DFT results

hexagonal FeGe (P6/mmm), (10-13) surface by r²SCAN => surface energy 1.4 J/m²
Co3Ni4Pd (R-3m) by r²SCAN => shear modulus 98 GPa, Young's modulus 253 GPa
orthorhombic Ca2NiSi3 (111) (Fmmm, no. 69), without spin polarization by r²SCAN => work function 3.8 eV
α-Cu3V2O8, double counting: following, bands: pbesol, kelvin: 600 by PBEsol+DMFT at 600 K, paramagnetic => paramagnet's largest lasting local moment along one axis by DMFT 0.88 μB, largest instantaneous local moment along one axis by DMFT 0.96 μB
FeCrTe5 (Pnnm) by r²SCAN+rVV10 => magnetic moment 0.0 μB per atom
cubic ordered Ta0.5Nb0.5Ir3 (Fm-3m, no. 225) by r²SCAN => bulk modulus 345 GPa
trigonal MnWO4(SeO3) (P-3, no. 147) by r²SCAN+U+rVV10 => formation energy -1.6 eV per atom
cubic BaAs2O6 (P4_132, no. 213) by PBEsol => magnetic moment 0.0 μB per atom
hexagonal Ca3MoO5 (P6_3/mmc, no. 194) by r²SCAN (remark: the magnetic order is undecided) => largest atomic moment 0.92 μB, magnetisation 0.00 T, lead of parallel spins over the best other order -2 meV per magnetic atom
Cu5FeSc5CrO13 (P3m1) by r²SCAN+U => largest atomic moment 3.73 μB, magnetisation 0.11 T, lead of parallel spins over the best other order -141 meV per magnetic atom
monoclinic BiAlO3 (Cm, no. 8) by optB86b-vdW => formation energy -2.3 eV per atom
NaMn6O8(PO4) (I41/acd) by HSE06 => volume 10 Å³ per atom
ilmenite-type TiSnO3 by r²SCAN => volume 16 Å³ per atom
Ni2B (I4/mcm), (312) surface, no spin by r²SCAN => work function 5.1 eV
monoclinic Ti4RuGe (P2_1/m, no. 11) by r²SCAN => density 6.31 g/cm³, energy above competing phases 147 meV/atom, cohesive energy 5.29 eV/atom, states at Fermi level 0.79 per eV per atom
tetragonal TaMoCrC (P4/nmm, no. 129) by r²SCAN => density 11.05 g/cm³, energy above competing phases 39 meV/atom, cohesive energy 6.48 eV/atom, states at Fermi level 0.36 per eV per atom
tetragonal CeAgSe2 (I4_1md, no. 109) by r²SCAN (remark: not an altermagnet, but too close in energy to one to be ranked) => spin polarisation of a current along its best direction 0.00 %, largest altermagnetic splitting 0.00 eV, mean altermagnetic splitting 0.000 eV
TbTiTaN4 (Pnma) by r²SCAN => formation energy -1.6 eV per atom
WCu (P-1) by r²SCAN => density 14.88 g/cm³, energy above competing phases 54 meV/atom, cohesive energy 5.88 eV/atom, states at Fermi level 0.34 per eV per atom
monoclinic Zn2Nb2Te5 (Cm, no. 8) by r²SCAN+rVV10 => calculated band gap 0.2 eV
EuNi3N3 (C2/c) by r²SCAN => volume 12 Å³ per atom
trigonal HfMo2Mn (P3m1, no. 156) by r²SCAN => calculated band gap 0.0 eV
monoclinic Al3C (P2_1/m, no. 11) by r²SCAN => formation energy -0.1 eV per atom
trigonal CaZn2CoTe4 (P3m1, no. 156) by r²SCAN => density 5.63 g/cm³, energy above competing phases 99 meV/atom, cohesive energy 3.05 eV/atom, states at Fermi level 0.15 per eV per atom
monoclinic Y2Zn2Se5 (C2/m, no. 12) by r²SCAN+rVV10 => density 4.97 g/cm³, energy above competing phases 60 meV/atom, cohesive energy 4.37 eV/atom
monoclinic In2Si2O7 (C2/m, no. 12) by r²SCAN => density 5.01 g/cm³, energy above competing phases -22 meV/atom, cohesive energy 5.60 eV/atom; vs observed: density = 5112 kg/m³
rhombohedral Cs3TlI4 (01-18) (R-3m, no. 166) by r²SCAN+rVV10 => ionization energy 5.3 eV
rhombohedral Ba4Ru3O12 (0001) (R-3m, no. 166) by r²SCAN => surface energy 0.4 J/m²
hexagonal Sr3Nb2CS4 (P6_3/mmc, no. 194) by r²SCAN => magnetic moment 0.0 μB per atom
CsIBr2 (Pnma), (010) surface by r²SCAN+rVV10 => surface energy 0.1 J/m²
tetragonal SrI2Br4 (I4/mcm, no. 140) by r²SCAN+rVV10 => magnetic moment 0.0 μB per atom
orthorhombic TaC2O6 (Pbam, no. 55) by r²SCAN+rVV10 => formation energy -1.9 eV per atom